DFT results

Al3 Pt2 [P-3m1, #164] was studied in RPBE on rescaled r2SCAN geometries, where its bulk density of states at the Fermi energy equals 0.181 states/(eV atom). Within PBEsol + non-self-consistent spin-orbit coupling on rescaled r2SCAN geometries, Al3 Pd2 [P-3m1, #164] is found to have a bulk density of states at the Fermi energy of 0.239 states/(eV atom).